Calculated properties

According to r²SCAN-D4 on a saddle from the learned potential OrbMol-v2, the gas-phase reaction Hf(CH3)2Cp2 + Si(OH)(OSiH3)3 → Hf(CH3)2Cp(OH) + Si(OSiH3)3(cyclo[CHCHCHCHCH]) (second reactant: a molecular model of a lone silanol; surface modeled: silica) (remark: not checked against measurements; DFT didn't confirm this saddle) has an E_el(TS) − ΣE_el(isolated reactants) for the singlet path of 121.3 kJ mol⁻¹.
According to DFT (r2SCAN), interstitial La at the perfect 60° dislocation in Si (space group Fd-3m) (Burgers vector 1/2⟨110⟩, line along ⟨110⟩, glide plane (111), core structure: glide set, with a 5/7 ring and its core atoms paired along the line, one defect per 15.4 Å of line) (remark: not checked against measurements) has a bulk defect level (+1/0) above E_v of 0.43 eV and a bulk defect level (0/-1) above E_v of 0.70 eV.
At the DFT (r2SCAN) level, an O atom (bonded to 1 In, 1 Ga and 2 Zn at 1.87 to 2.10 Å) in a-InGaZnO (In:Ga:Zn = 3:2:1) (pristine, quenched model 8) (remark: such values missed their lab check; a learned potential made the glass) shows a ¹⁷O quadrupole coupling C_Q (eQV_zz/h) of 1.40 MHz and a η (EFG) of 0.78.
According to r²SCAN+rVV10, the band of the symmetric N-H stretch of weakly hydrogen-bonded NH2 bonded to Ga (one mode per cell) at the reacting site after the step N-H* + HfCl4 → N-HfCl3* + HCl on GaN(10-10) with NH2 and H coadsorbed one per site on all first-layer Ga and N atoms respectively (1.0 nm² per periodic cell) (remark: not checked against measurements; the product may have lower forms) has a surface-normal component of the infrared intensity per cell of 7.4 km/mol.
At the DFT (PBEsol) level, ferroelectric Pca21-phase HfO2 with uncompensated V_O (3.12% of O sites) ((111) film, 0% biaxial, Hf32O62 cell, coherent reversal (tetragonal pathway)) (remark: the same calculation in r2SCAN+rVV10 missed its lab check; real films switch at far lower fields) shows an intrinsic E_c from the steepest slope of the path (forward) of 18.8 MV/cm and an E_c (intrinsic, max. path slope, backward) of 20.0 MV/cm.
According to transition-state theory on r²SCAN+rVV10, the reaction O-Ta(NMe2)4* → O-TaH(NMe2)3* + MeN=CH2 (β-hydride elimination; following O-H* + Ta(NMe2)5 → O-Ta(NMe2)4* + HNMe2; the grafted Ta is bonded to one O of the surface) on α-cristobalite SiO2(101) surface with 4.9 single silanol groups/nm² (A_cell = 1.63 nm²) (remark: not checked against measurements; a lower path may exist; the products lie above the transition state; the saddle may be that of another motion) has a log₁₀[k(100 °C)/s⁻¹] for the barrier-crossing step of -9.9, a log₁₀[k(200 °C)/s⁻¹] for the barrier-crossing step of -5.0, a log₁₀[k(300 °C)/s⁻¹] for the barrier-crossing step of -1.8 and a log₁₀[k(400 °C)/s⁻¹] for the barrier-crossing step of 0.5.
At the r²SCAN molecular dynamics level, one impact of a neutral 25 eV Ar atom on β-Si3N4(0001) with 6.0 NH2 and 6.0 NH per nm², after 4.0 exchanges per nm² of NH2 for Cl (incident along the normal, aimed at a point 0.1 Å from the highest Si atom, on a line that passes 0.53 Å from H 0.8 Å above the top and 0.93 Å from N at the top, slab at 0 K) (remark: not checked against measurements; the total energy wasn't well conserved; one trajectory, not a mean) shows a final kinetic energy of the scattered Ar atom of 4.73 eV and a final-to-initial energy ratio of scattered Ar of 18.9 %.
At the TASK level, V_Si near the SiO2/4H-SiC(11-20) interface (4H-SiC, 0.7 Å in from interface 1, bonding 3 C + 1 O) (remark: one site in one model; the defect moves or rebonds away from this site; includes a wider rearrangement of the stack; the same calculation in HSE06 missed its lab check) shows an effective correlation energy U_eff at charge state +1 of 1.72 eV.
At the PBEsol + harmonic transition-state theory on rescaled r²SCAN geometries and vibrations level, diffusion of interstitial B in TaSi2 (space group P6222) (slowest axis ∥ [001]) (remark: not checked against measurements; most of the impurity would be trapped at vacancies, so a measured diffusivity would be lower) shows a common logarithm of the diffusion constant in m² s⁻¹ at 100 °C of -34.6, a common logarithm of the diffusion constant in m² s⁻¹ at 400 °C of -21.8, a common logarithm of the diffusion constant in m² s⁻¹ at 800 °C of -15.9, an activation energy for diffusion from the Arrhenius slope at 400 °C of 2.13 eV and a log₁₀ of the diffusivity prefactor in m²/s at 400 °C of -5.8.
According to CCSD(T)//ωB97X-D3(BJ), the gas-phase dissociative electron attachment e⁻ + Y(NH2)(OEt)2 → Y(OEt)2⁻ + NH2 (remark: not checked against measurements) has a thermodynamic threshold (T = 0 K) of 3.08 eV.
At the r²SCAN+rVV10 on rescaled rev-vdW-DF2 geometries level, Sn-substituted C54-TiSi2(131) (one Ti site, 0.6 Å below the Si/Ti-terminated surface) (Sn relaxes to an off-site position, axes chosen so that a < b < c) (remark: the same calculation in rev-vdW-DF2 missed its lab check on pure metals) shows a substitution energy E_sub (Sn from solid α-Sn, Ti to solid Ti) of 2.72 eV and an E_seg (vs. equivalent site 4.6 Å deep, negative when this site is preferred) of -1.67 eV.
According to DFT (r2SCAN), an O atom (bonded to 4 In; 3.20 Å from the defect) at an O vacancy holding one H (charge +1; as H on metal; the missing O was bonded to 2 In and 1 Zn; nearest metals Zn at 1.8 Å, In at 2.1 Å, In at 2.6 Å, In at 3.7 Å and Zn at 3.8 Å) in In-Zn-O in the amorphous phase (In:Zn at. ratio 2:1) (remark: not checked against measurements; a learned potential made the glass; includes a lasting rearrangement of the glass; without the cell's charged background, about 0.2 eV higher per unit of positive charge; with the core hole its sign may differ) has a ΔE_B(O 1s, initial state) with respect to the pristine-film O average of 0.23 eV and an initial-state O 1s core-level binding energy shift relative to the same atom in the defect-free structure of -0.11 eV.
According to r²SCAN ΔSCF on HSE06 geometries, an O atom (bonded to 1 O at 1.43 Å and 1 Si at 1.65 Å with an angle of 107°; bonded to the added O; 1.2 Å into the amorphous SiO2 from the interface) at interstitial O (charge 0; 1.6 Å into the amorphous SiO2 from the interface) in a stack of a-SiO2-coated a-InGaZnO4 (remark: atoms' shifts narrowly missed their lab check; one small model of the interface; a final state kept from drawing electrons into an empty level; includes this model's interface dipole) has an O 1s binding energy shift relative to the average inside the defect-free amorphous InGaZnO4 of 3.05 eV.
At the transition-state theory with Eckart tunneling on PBE0-D3(BJ)//ωB97X-D3(BJ) level, the homogeneous gas reaction MoOCl3 + SiCl3 → MoOCl2 + SiCl4 (abstraction route) (remark: not checked against measurements; overstated, as the saddle lies below the reactants) shows a log10 of the high-pressure-limit rate constant (cm³ molecule⁻¹ s⁻¹) at 100 °C of -9.9, a log10 of the high-pressure-limit rate constant (cm³ molecule⁻¹ s⁻¹) at 200 °C of -10.9, a log10 of the high-pressure-limit rate constant (cm³ molecule⁻¹ s⁻¹) at 300 °C of -11.8 and a log10 of the high-pressure-limit rate constant (cm³ molecule⁻¹ s⁻¹) at 400 °C of -12.4.
At the PBEsol on HSE06 geometries level, a defect pair of Al substituting for B and Si substituting for B in hexagonal BN (at the measured lattice, charge 0, spin 1/2, about C1 symmetry, nucleus: N with 1 B at 1.41 Å, 1 Si at 1.68 Å and 1 Al at 1.75 Å, 1.68 Å from the atom with the most spin) shows an a_iso(¹⁴N) of 13.3 MHz, an axial part b of the ¹⁴N hyperfine interaction (A∥ = a_iso + 2b) of 4.79 MHz, a ¹⁴N quadrupole coupling constant e²qQ/h of -2.00 MHz and a net unpaired spin inside the atomic Voronoi polyhedron of 0.090 electrons.
At the r²SCAN+rVV10 level, SiH2I2/Ge(100)-(2×1) with OH and H on opposite ends of each dimer and every OH on the same side of the row (adsorbed without dissociation, 0.78/nm²) (remark: at best metastable, as a reacted form is lower in r2SCAN+rVV10) shows a length of the shortest adsorbate-to-surface Si-O bond of 1.93 Å, a d_min(H···I) for O-H···I hydrogen bonds donated by the surface of 2.67 Å, a largest change in d(I–Si) from the free to the adsorbed molecule of 0.175 Å and a largest change in d(Si–H) from the free to the adsorbed molecule of 0.007 Å.
According to DFT (r2SCAN), C on P's site next to interstitial H in zinc-blende InP (space group F-43m) (charge 0, atom: C with 1 H at 1.11 Å and 3 In at 2.22 Å, part of the defect) has a QTAIM atomic charge of C in the ground state of -0.75 e.
According to DFT (r2SCAN), a near-interface V_Ga-H defect at SiO2 on the polar faces of GaN (depth 3.3 Å in the GaN, Ga-polar (0001) face against SiO2, interface 1) (remark: one site in one model; a metastable level in HSE06; the defect moves or rebonds away from this site; an unsure charge correction; the same calculation in HSE06 missed its lab check) has a defect transition level (+4/+3) above E_V of GaN of 0.01 eV.
According to r²SCAN ΔSCF, a Ga atom (neighbours O at 1.83, 1.84, 1.86 and 1.87 Å; nearest metal In at 3.21 Å) in a-InGaZnO (In:Ga:Zn = 10:1:1) (pristine, quenched model 7) (remark: not checked against measurements; a learned potential made the glass) has a ΔE_B(Ga 2p) with respect to the pristine-film Ga average of -0.11 eV.
At the rev-vdW-DF2//r²SCAN+rVV10 level, a neutral Te atom on Si's site in adsorbate-free Si(001)-(2×1) (in-plane supercell area 2.36 nm²) (remark: r2SCAN+rVV10 missed its lab check; a structure isn't fully relaxed; its electronic state is in doubt; may include the trapping of the dopant's carrier) shows a third-layer segregation energy between the dimer rows, referenced to the ninth layer, negative if favourable of -0.62 eV, a fourth-layer segregation energy between the dimer rows, referenced to the ninth layer, negative if favourable of -0.57 eV and a ΔE_seg (L9 → L6), <0 favourable of -0.26 eV.
According to transition-state theory with Eckart tunneling on ωB97M-V//ωB97X-D3(BJ), the gas-phase protolysis SiF3OCH3 + CH3OH → SiF2(OCH3)2 + HF (remark: this method missed its lab check on rates) has a log10 of the high-pressure-limit rate constant (cm³ molecule⁻¹ s⁻¹) at 100 °C of -25.9, a log10 of the high-pressure-limit rate constant (cm³ molecule⁻¹ s⁻¹) at 200 °C of -23.6, a log10 of the high-pressure-limit rate constant (cm³ molecule⁻¹ s⁻¹) at 300 °C of -22.0 and a log10 of the high-pressure-limit rate constant (cm³ molecule⁻¹ s⁻¹) at 400 °C of -20.9.
At the TASK on r²SCAN geometries level, Sc-substituted GaAs (F-43m, Ga-site dopant fraction 6.25%, dopant concentration 1.4×10²¹ cm⁻³) (neutral dopants arranged periodically, fixed undoped r2SCAN cell, without spin-orbit interaction) (remark: not checked against measurements) shows an E_c(L) − E_CBM in the undoped host of 0.340 eV and a change in L-valley energy upon doping, measured from the conduction band edge of -0.095 eV.
According to DLPNO-CCSD(T)/CBS//B3LYP-D4 plus ωB97M-V/SMD solvation, the breaking of the In-P bond in a cluster model of InP, In(OH)2(H2O)-PH2, on reaction with HF in the aqueous phase (microsolvated by 2 additional H2O, etchant at 1 M, associative route (new group binds the metal first), not the lowest identified) (remark: this method missed its lab check; the metal has fewer neighbors than in many solids, so may react far more easily than its film; the metal may hold too few waters; ωB97M-V's barriers on metals are below measured ones) has a Gibbs free energy barrier at 25 °C (largest rise from the reactants or any preceding minimum) of 96.4 kJ mol⁻¹.
At the HSE06 at r²SCAN's lattice level, a defect pair of C substituting for As and the B vacancy in cubic BAs (charge -1, C3v symmetry, local vibrational mode: the 2nd highest of 5, mostly of atoms other than the defect's C, 2-fold degenerate, in a phonon gap) (remark: its lab check passed, but had no case like this; the ground state's spin is unsure; another spin is lower in r2SCAN) shows a vibrational wavenumber in the harmonic approximation using a cell with 64 sites and a single k point of 571 cm⁻¹.